First-principles data

[r2SCAN] Na2HfSi2O7 (P-1), at 300 K: lattice thermal conductivity = 2.0 W m-1 K-1, lattice thermal conductivity κl in the absence of isotopic disorder = 2.1 W m-1 K-1, lattice thermal conductivity κL for 100 nm grains = 1.8 W m-1 K-1, lattice component of thermal diffusivity = 0.86 mm²/s, constant-volume heat capacity = 2.37 MJ/(m³ K), heat-capacity-weighted mean anharmonic linewidth relative to frequency (%) = 3.8
[r2SCAN] cotunnite-type calcium dihydride, at 600 K: lattice thermal conductivity = 5.0 W m-1 K-1, lattice thermal conductivity κl in the absence of isotopic disorder = 5.1 W m-1 K-1, lattice thermal conductivity κL for 100 nm grains = 4.4 W m-1 K-1, lattice component of thermal diffusivity = 1.8 mm²/s, constant-volume heat capacity = 2.78 MJ/(m³ K), heat-capacity-weighted mean anharmonic linewidth relative to frequency (%) = 6.1
[r2SCAN] Al3O4F (Cc), at 600 K: lattice thermal conductivity = 6.2 W m-1 K-1, lattice thermal conductivity κl in the absence of isotopic disorder = 6.2 W m-1 K-1, lattice thermal conductivity κL for 100 nm grains = 5.3 W m-1 K-1, lattice component of thermal diffusivity = 1.5 mm²/s, constant-volume heat capacity = 4.11 MJ/(m³ K), heat-capacity-weighted mean anharmonic linewidth relative to frequency (%) = 2.5
[r2SCAN] ordered ZnTe0.5S0.5 (Cm), at 600 K: lattice thermal conductivity = 4.7 W m-1 K-1, lattice thermal conductivity κl in the absence of isotopic disorder = 4.8 W m-1 K-1, lattice thermal conductivity κL for 100 nm grains = 2.7 W m-1 K-1, lattice component of thermal diffusivity = 2.7 mm²/s, constant-volume heat capacity = 1.72 MJ/(m³ K), heat-capacity-weighted mean anharmonic linewidth relative to frequency (%) = 4.1
[r2SCAN] La2Cu2O5 (P42/m), at 600 K: lattice thermal conductivity = 3.4 W m-1 K-1, lattice thermal conductivity κl in the absence of isotopic disorder = 3.4 W m-1 K-1, lattice thermal conductivity κL for 100 nm grains = 2.7 W m-1 K-1, lattice component of thermal diffusivity = 1.2 mm²/s, constant-volume heat capacity = 2.91 MJ/(m³ K), heat-capacity-weighted mean anharmonic linewidth relative to frequency (%) = 4.2
[r2SCAN] wurtzite-derived Mg2PN3, at 600 K: κ_lat (a axis) = 9.9 W m-1 K-1, lattice contribution to the b-axis thermal conductivity = 12 W m-1 K-1, phonon thermal conductivity parallel to c = 14 W m-1 K-1
[r2SCAN+U] monoclinic double perovskite Lu2NiMnO6, at 600 K: lattice thermal conductivity = 3.2 W m-1 K-1, lattice thermal conductivity κl in the absence of isotopic disorder = 3.2 W m-1 K-1, lattice thermal conductivity κL for 100 nm grains = 2.5 W m-1 K-1, lattice component of thermal diffusivity = 0.86 mm²/s, constant-volume heat capacity = 3.66 MJ/(m³ K), heat-capacity-weighted mean anharmonic linewidth relative to frequency (%) = 3.9
[r2SCAN+U] LiFeSi2O6 clinopyroxene (P21/c), at 300 K: κ_lat (a axis) = 3.4 W m-1 K-1, lattice contribution to the b-axis thermal conductivity = 4.3 W m-1 K-1, phonon thermal conductivity parallel to c = 6.6 W m-1 K-1
[r2SCAN+rVV10] BaMg2Se3 (Immm), at 300 K: κ_lat (a axis) = 2.2 W m-1 K-1, lattice contribution to the b-axis thermal conductivity = 3.1 W m-1 K-1, phonon thermal conductivity parallel to c = 1.7 W m-1 K-1
[r2SCAN+rVV10] luzonite-type In3GaAs4 (P-43m), at 300 K: lattice thermal conductivity = 18 W m-1 K-1, lattice thermal conductivity κl in the absence of isotopic disorder = 18 W m-1 K-1, lattice thermal conductivity κL for 100 nm grains = 6.4 W m-1 K-1, lattice component of thermal diffusivity = 12 mm²/s, constant-volume heat capacity = 1.47 MJ/(m³ K), heat-capacity-weighted mean anharmonic linewidth relative to frequency (%) = 1.0 [measured: Ga0.25In0.75As (alloy, F-43m): thermal conductivity = 0.08 W/(cm K) (polycrystal, 300 K)]
[r2SCAN] YAg2ScO4 (P-3m1), at 600 K: lattice thermal conductivity = 4.8 W m-1 K-1, lattice thermal conductivity κl in the absence of isotopic disorder = 4.8 W m-1 K-1, lattice thermal conductivity κL for 100 nm grains = 3.8 W m-1 K-1, lattice component of thermal diffusivity = 1.8 mm²/s, constant-volume heat capacity = 2.59 MJ/(m³ K), heat-capacity-weighted mean anharmonic linewidth relative to frequency (%) = 7.7
[r2SCAN] Al8C3N4 (R-3m), at 300 K (remark: metallic, and in good metals electrons carry most of the heat; the lattice part leaves out scattering by electrons, so may be too high): κ_lat (a axis) = 61 W m-1 K-1, lattice contribution to the b-axis thermal conductivity = 61 W m-1 K-1, phonon thermal conductivity parallel to c = 35 W m-1 K-1
[r2SCAN] SrSnIrO6 (P-31c), at 300 K: lattice thermal conductivity = 5.5 W m-1 K-1, lattice thermal conductivity κl in the absence of isotopic disorder = 5.5 W m-1 K-1, lattice thermal conductivity κL for 100 nm grains = 3.8 W m-1 K-1, lattice component of thermal diffusivity = 2.5 mm²/s, constant-volume heat capacity = 2.18 MJ/(m³ K), heat-capacity-weighted mean anharmonic linewidth relative to frequency (%) = 1.4
[r2SCAN+rVV10] AsP3 (Pm), at 300 K: lattice thermal conductivity = 10 W m-1 K-1, lattice thermal conductivity κl in the absence of isotopic disorder = 10 W m-1 K-1, lattice thermal conductivity κL for 100 nm grains = 8.0 W m-1 K-1, lattice component of thermal diffusivity = 4.9 mm²/s, constant-volume heat capacity = 2.07 MJ/(m³ K), heat-capacity-weighted mean anharmonic linewidth relative to frequency (%) = 1.2
[r2SCAN] Sr2PrSbO6 (P21/c), at 300 K: lattice thermal conductivity = 2.5 W m-1 K-1, lattice thermal conductivity κl in the absence of isotopic disorder = 2.5 W m-1 K-1, lattice thermal conductivity κL for 100 nm grains = 2.0 W m-1 K-1, lattice component of thermal diffusivity = 1.1 mm²/s, constant-volume heat capacity = 2.27 MJ/(m³ K), heat-capacity-weighted mean anharmonic linewidth relative to frequency (%) = 3.2
[r2SCAN+rVV10] YAgTe2 (P3m1), at 300 K: κ_lat (a axis) = 1.1 W m-1 K-1, lattice contribution to the b-axis thermal conductivity = 1.1 W m-1 K-1, phonon thermal conductivity parallel to c = 0.66 W m-1 K-1